Simulation summary

## trigonal GaAgBaF₆ (#149), electron transport
r2SCAN + spin-orbit coupling results
S (300 K, doping 1e+18 cm⁻³): -424 uV/K
S (300 K, doping 1e+19 cm⁻³): -231 uV/K
S (300 K, doping 1e+20 cm⁻³): -79 uV/K

## (H3O)2KAlF6 (Pa-3), at 300 K
r2SCAN meta-GGA results
frequency below which phonons contribute 50% of κL: 42 cm^-1
frequency below which phonons contribute 90% of κL: 183 cm^-1

## hexagonal AgMgY (#189)
r2SCAN meta-GGA results
superconducting critical temperature Tc at μ* = 0.10: 0.58 K
superconducting critical temperature Tc at μ* = 0.16: 0.00 K

## rhombohedral PtBaF (#166), holes in the valence band
HSE06 + spin-orbit coupling results
S (300 K, doping 1e+18 cm⁻³): 697 uV/K
S (300 K, doping 1e+19 cm⁻³): 499 uV/K
S (300 K, doping 1e+20 cm⁻³): 302 uV/K
S (300 K, doping 1e+21 cm⁻³): 119 uV/K

## tetragonal AgHoTe₂ (#113)
r2SCAN+rVV10 and r2SCAN results
remark: signs depend on the cell's orientation
piezoelectric stress constant (e14): -0.11 C/m2
piezoelectric stress constant (e36): -0.58 C/m2

## monoclinic YCl₃ (yttrium chloride) (#12), holes in the valence band
r2SCAN + spin-orbit coupling results
maximum power factor divided by relaxation time at room temperature: 8.1 ×10¹⁰ W/(m K² s)
maximum power factor divided by relaxation time at 600 K: 15 ×10¹⁰ W/(m K² s)
maximum power factor divided by relaxation time at 900 K: 19 ×10¹⁰ W/(m K² s)

## monoclinic TaPbF₇ (#11), holes in the valence band
HSE06 + spin-orbit coupling results
maximum power factor divided by relaxation time at room temperature: 11 ×10¹⁰ W/(m K² s)
maximum power factor divided by relaxation time at 600 K: 22 ×10¹⁰ W/(m K² s)
maximum power factor divided by relaxation time at 900 K: 28 ×10¹⁰ W/(m K² s)

## orthorhombic Fe₃CaO₅ (#63)
r2SCAN+U results
phonon contribution to the Helmholtz free energy (T = 50 K): 61 meV per atom
phonon contribution to the Helmholtz free energy (T = 100 K): 60 meV per atom
phonon contribution to the Helmholtz free energy (T = 200 K): 51 meV per atom
phonon contribution to the Helmholtz free energy (T = 298 K): 36 meV per atom
phonon contribution to the Helmholtz free energy (T = 600 K): -51 meV per atom
phonon contribution to the Helmholtz free energy (T = 1000 K): -222 meV per atom